DFT results

At the LDA+SOC level, a freestanding sheet of LiBiBr₄ (+1% in-plane biaxial strain) (remark: doubtful) shows a hole mass (harmonic mean over directions) of 1.176 m_e.

At the PBEsol level, SnAl₂GeO₆ (space group R3) (+2.4% equibiaxial strain in (0001)) (remark: doubtful) shows a hole mass (harmonic mean over directions) of 1.624 m_e.

According to PBE+D4, a freestanding sheet of ordered InSe₀.₅S₀.₅ (+1% in-plane biaxial strain) has a hole mass (harmonic mean over directions) of 4.553 m_e, an energy relative to the unstrained cell of 1.450 meV/atom and a mean in-plane stress, positive in tension of 0.703 N/m.

According to mBJ, GeSi₂O₆ (space group C2) (+0.5% equibiaxial strain in (001)) (remark: doubtful) has a hole mass (harmonic mean over directions) of 4.015 m_e.

According to LDA, a freestanding sheet of PbHgSe₂ (-1.5% in-plane biaxial strain) has a hole mass (harmonic mean over directions) of 0.117 m_e, an energy relative to the unstrained cell of 3.666 meV/atom and a mean in-plane stress, positive in tension of -1.001 N/m.

At the revPBE+SOC level, ordered CuCl₀.₅I₀.₅ (space group P3m1) shows a hole mass (harmonic mean over directions) of 0.417 m_e.

At the PBE level, LiPb2O6I (space group Fm-3m) (remark: doubtful) shows a hole mass (harmonic mean over directions) of 1.759 m_e.

At the LDA level, LiAlSe₂ (space group Pna2₁) shows a hole mass (harmonic mean over directions) of 0.567 m_e.

According to r2SCAN, CdScS₂Cl (space group P2/m) has a hole mass (harmonic mean over directions) of 1.091 m_e.

According to GLLB-SC, GaAlPAs (space group P3m1) (+0.5% equibiaxial strain in (0001)) has a hole mass (harmonic mean over directions) of 0.248 m_e.

According to LDA (VWN), ZnSnO₂ (space group P2₁/m) has a hole mass (harmonic mean over directions) of 1.278 m_e.

According to PBE+D3(BJ), Sb2Se3 (space group Pnma) (+2.25% biaxial strain in the (100) plane) has a hole mass (harmonic mean over directions) of 0.477 m_e, an energy relative to the unstrained cell of 6.332 meV/atom and a mean in-plane stress, positive in tension of 1.668 GPa.

According to rev-vdW-DF2, Sc₂GeSb₂Se₇ (space group P-3m1) (remark: doubtful) has a hole mass (harmonic mean over directions) of 0.638 m_e.

At the PBE+D3 level, InAl2GaO6 (space group R3) (+3% biaxial strain in the (0001) plane, other dimensions held) (remark: doubtful) shows a hole mass (harmonic mean over directions) of 1.820 m_e.

According to rSCAN, Li₇NbAs₄ (space group C2/c) (remark: doubtful) has a hole mass (harmonic mean over directions) of 0.977 m_e.

At the PBE level, CaTiO3 (space group Pm-3m) (on the lattice of PbTiO3) (remark: doubtful) shows a hole mass (harmonic mean over directions) of 1.200 m_e.